First-principles data

HfVN2 (P-6m2) was studied in optB88-vdW (remark: doubtful: it includes the strain energy of another functional's geometry), where its ΔE_f equals -1.44 eV/atom. ReSe4Sn (P-6m2) was studied in PBE+D3(BJ), where its ΔE_f equals -0.06 eV/atom. GeO8Si3 (C2/m) was studied in PBE, where its ΔE_f equals -2.35 eV/atom. Within PBEsol, MgHg2ZnSe4 (I-42m) is found to have a ΔE_f of -0.55 eV/atom. Within PBE, AsBFe2Nd (Cmcm) is found to have a ΔE_f of -0.40 eV/atom. Ga2SeTe (P-3m1) (P-3m1 configuration, 15% heteroatomic pairs) was studied in PBE+D3(BJ), where its ΔE_f equals -0.41 eV/atom. Within PBEsol, C2N3Nb5 (C2/m) is found to have a ΔE_f of -1.01 eV/atom. N4Sn3 (P31c) was studied in PBE (remark: doubtful: it includes the strain energy of another functional's geometry), where its ΔE_f equals 0.44 eV/atom.